OFR2 run on ZrTi4Se10 (space group P-3m1), at 1 GPa finished: near-Fermi-level density of states (DOS, window half-width ≈ 0.4 eV) = 0.331 states/eV per atom
GGA-PBEsol run on SnCd3Se4 (space group P2/c) finished: near-Fermi-level density of states (DOS, window half-width ≈ 0.4 eV) = 0.106 states/eV per atom, total-energy difference E − E(ordered I4/mmm) = -10.27 meV/atom
MS1 run on hexagonal TiPt6Ge6 (space group P6/mmm) finished: near-Fermi-level density of states (DOS, window half-width ≈ 0.4 eV) = 0.600 states/eV per atom, electron spin polarization in an energy window around E_F = 18.29 %, largest on-site spin moment = 0.962 Bohr magnetons
HSE run on tetragonal La2RhPdB2N2 (space group P-4m2) finished: near-Fermi-level density of states (DOS, window half-width ≈ 0.4 eV) = 0.240 states/eV per atom
GGA-PBEsol run on orthorhombic Pd3Ni4 (space group Imm2), treated as non-magnetic finished: near-Fermi-level density of states (DOS, window half-width ≈ 0.4 eV) = 2.168 states/eV per atom, relative energy E_rel (FM-initialized state taken as zero) = 69.65 meV per Ni atom
rVV10 run on monoclinic SmS2 (space group P2_1/c) finished: near-Fermi-level density of states (DOS, window half-width ≈ 0.4 eV) = 1.523 states/eV per atom, electron spin polarization in an energy window around E_F = 90.22 %, largest on-site spin moment = 5.268 Bohr magnetons
HSE run on monoclinic Nb2CoAl4 (space group Cm), spins antiparallel between neighbouring (001) planes finished: near-Fermi-level density of states (DOS, window half-width ≈ 0.4 eV) = 0.244 states/eV per atom, largest on-site spin moment = 1.844 Bohr magnetons
r²SCAN run on tetragonal Mn5P3 (space group I4/mcm) finished: near-Fermi-level density of states (DOS, window half-width ≈ 0.4 eV) = 0.376 states/eV per atom, electron spin polarization in an energy window around E_F = -0.05 %, G_H = 79.18 GPa, E_VRH = 199.3 GPa, c11 = 285.4 GPa, c12 = 70.14 GPa
v2-sregTM run on orthorhombic Sc4CSeS2 (space group Cmme) finished: near-Fermi-level density of states (DOS, window half-width ≈ 0.4 eV) = 0.367 states/eV per atom
r²SCAN run on orthorhombic Sc2IrCrO8 (space group Cmmm) finished: near-Fermi-level density of states (DOS, window half-width ≈ 0.4 eV) = 0.324 states/eV per atom, electron spin polarization in an energy window around E_F = 59.61 %, largest on-site spin moment = 1.728 Bohr magnetons
GGA-PBEsol run on monoclinic Ca8Ni3Pt (space group Pm) finished: near-Fermi-level density of states (DOS, window half-width ≈ 0.4 eV) = 0.731 states/eV per atom
BEEF-vdW run on orthorhombic La3Cu (space group Pnma) finished: near-Fermi-level density of states (DOS, window half-width ≈ 0.4 eV) = 1.415 states/eV per atom
r²SCAN run on Ga4N2PAs (space group P3m1), P3m1 order with 20% unlike pairs finished: near-Fermi-level density of states (DOS, window half-width ≈ 0.4 eV) = 0.055 states/eV per atom, relative energy vs. the P3m1 ordering with 40% heteroatomic pairs = -23.03 meV/atom
r2SCAN+rVV10+SOC run on Sc4CuAuAg6 (space group I4mm) finished: near-Fermi-level density of states (DOS, window half-width ≈ 0.4 eV) = 0.346 states/eV per atom
vdW-DF-cx run on monoclinic Sn4SeS3Te4 (space group Cm), shear strain of +2.4% between the [010] and [100] directions finished: near-Fermi-level density of states (DOS, window half-width ≈ 0.4 eV) = 0.255 states/eV per atom
HISS run on hexagonal Ti2Co3Ge (space group P6_3/mmc), lattice parameters set to Hf2Co3Ge values finished: near-Fermi-level density of states (DOS, window half-width ≈ 0.4 eV) = 0.580 states/eV per atom
r2SCAN+D3(BJ) run on orthorhombic Se (space group Cmme), external pressure of 4.5 GPa (remark: doubtful: the cell's symmetry or starting geometry may have kept it from a lower structure) finished: near-Fermi-level density of states (DOS, window half-width ≈ 0.4 eV) = 0.528 states/eV per atom
GGA-PBEsol run on monoclinic Y5Nb2O12 (space group C2/m), (001) biaxial strain, ε = -1% finished: near-Fermi-level density of states (DOS, window half-width ≈ 0.4 eV) = 0.072 states/eV per atom, E_strained − E_unstrained = 2.705 meV/atom, direction-averaged in-plane stress σ_ip (positive for tension) = -3.092 GPa
GAM run on trigonal Pb3Nb2TiO9 (space group P-3m1) finished: near-Fermi-level density of states (DOS, window half-width ≈ 0.4 eV) = 0.339 states/eV per atom
GGA-PBEsol run on triclinic Sr4Ca4Mg3Ag (space group P1), external pressure of 2 GPa (remark: doubtful: the cells may differ in a second way, such as a distortion that only some of them made, so their differences needn't come from the stated change) finished: near-Fermi-level density of states (DOS, window half-width ≈ 0.4 eV) = 0.953 states/eV per atom
r²SCAN run on hexagonal VS (space group P6_3mc), all spins aligned parallel finished: near-Fermi-level density of states (DOS, window half-width ≈ 0.4 eV) = 0.539 states/eV per atom, electron spin polarization in an energy window around E_F = 70.67 %, largest on-site spin moment = 2.284 Bohr magnetons
GGA-PBEsol run on VAu (space group P4/mmm) finished: near-Fermi-level density of states (DOS, window half-width ≈ 0.4 eV) = 1.132 states/eV per atom, largest on-site spin moment = 0.808 Bohr magnetons
r²SCAN run on trigonal Nb2Co8NiTi (space group P3m1) (remark: doubtful) finished: near-Fermi-level density of states (DOS, window half-width ≈ 0.4 eV) = 1.105 states/eV per atom, electron spin polarization in an energy window around E_F = -33.99 %, largest on-site spin moment = 1.699 Bohr magnetons
TM run on tetragonal Ru12Al2Ge (space group I4/m) (remark: doubtful: the average over energy may be far from the value at the Fermi level itself, and can even change the other way) finished: near-Fermi-level density of states (DOS, window half-width ≈ 0.4 eV) = 1.148 states/eV per atom